Computed values

ScInAlN3 [Cm], Cm order with 57% unlike pairs
functional: PET-MAD-S 1.6+D3(BJ) (machine-learned potential)
volume: 13.1 Å³ per atom

TiNiGeV [#31]
functional: optB88-vdW
formation energy: -0.29 eV per atom

RuCu2Al [R-3m], on the lattice of AgCu2Al
functional: PBEsol
density of states within about 0.2 eV of the Fermi level: 0.690 states/eV per atom

MgZn2Te3 [P3m1]
functional: PBEsol+D3
hole mass (harmonic mean over directions): 0.234 m_e

PdCoSi2 [#4]
functional: PBEsol
density of states within about 0.2 eV of the Fermi level: 0.445 states/eV per atom

SnHfO4 [#88], pressure: 8 GPa
functional: r2SCAN
mean electron effective mass: 0.42 electron masses

ordered Mg0.75Zn0.25O [#65]
functional: PBEsol
energy relative to the P4/mmm structure: -0.45 meV/atom

Fe2AsI, ultrathin sheet
functional: PBEsol
density of states within about 0.2 eV of the Fermi level: 0.608 states/eV per atom
spin polarisation near the Fermi level: -8.87 %
largest spin moment on one atom: 2.520 μB

ordered Hf0.4Zr0.6N [#166]
functional: PET-OMAD-S (machine-learned potential)
bulk modulus: 251 GPa

ordered ZnS0.5Se0.5 [#160]
functional: GLLB-SC
calculated band gap: 2.69 eV

MoHfO5 [#107]
functional: PBEsol
formation energy: -2.44 eV per atom

TaSbO5 [P1], P1 order with 67% unlike pairs
functional: PBEsol
formation energy: -2.07 eV per atom

Sn3PbS4 [#166]
functional: MACE-MPA-0 (machine-learned potential)
remark: without LO-TO splitting
highest zone-center phonon frequency: 228 cm⁻¹

PbSiGe2 [#156]
functional: PET-OMat-S (machine-learned potential)
lowest optical phonon at the zone centre (negative if imaginary): 29.35 cm⁻¹

TiN [#225], with the lattice vectors of ZrN
functional: PBEsol
bulk modulus: 84 GPa
expt.: unstrained TiN (cubic, Fm-3m): bulk modulus 325 GPa

Cd2HgS2Se [Cm]
functional: PBEsol+D3(BJ)
lowest optical phonon at the zone centre (negative if imaginary): 24.06 cm⁻¹